First-principles data

## Cd$_{3}$Hg$_{2}$S$_{6}$Zn [P3m1]
HSE06 results
calculated energy gap: 1.3 eV